CuAl₂–CdZnTe₂(001) interface
functional: r²SCAN with HSE06 band edges
remark: this method failed its lab check
electron barrier: 0.22 eV
hole barrier: 1.25 eV

Pd3Sn on diamond(001)
functional: r²SCAN with HSE06 band edges
remark: this method failed its lab check
electron barrier: 4.25 eV
hole barrier: 1.04 eV

amorphous Y0.6In0.4O1.5 on 4H-SiC
functional: r²SCAN with hybrid band edges
remark: a learned potential made the glass; this method failed a lab check: barrier for electrons
electron barrier: -1.113 eV

AgZn–SiGe(001) interface
functional: r²SCAN with HSE06 band edges
remark: this method failed its lab check
electron barrier: 0.76 eV
hole barrier: 0.27 eV

Er–ZnSe(110) interface
functional: r²SCAN with HSE06 band edges
remark: this method failed a lab check: a barrier's change between two contacts on one III–V crystal; this method failed a lab check: a barrier's change between two nitrides or other such compounds on Si or Ge; 4f levels left out
electron barrier: 0.40 eV
hole barrier: 1.89 eV

tetragonal HgCdTe₂(001) [zincblende (100)] covered by cubic TiW(100) [bcc (100)]
functional: r²SCAN+rVV10 with HSE06 band edges
remark: this method failed a lab check: a barrier's change between two metals on one substrate
electron barrier: -0.62 eV
hole barrier: 1.05 eV

I4/mmm WSi2(001) on Fm-3m NaBr(100)
functional: r²SCAN+rVV10 with HSE06 band edges
remark: this method failed a lab check: a barrier's change between two metals on one substrate
electron barrier: 2.34 eV
hole barrier: 3.00 eV

ML HfSe₂ contacted by Nb(110)
functional: r²SCAN+rVV10 with HSE06 band edges
remark: this method failed a lab check: a barrier's change between two contacts, against spectra
electron barrier: 0.184 eV
hole barrier: 0.952 eV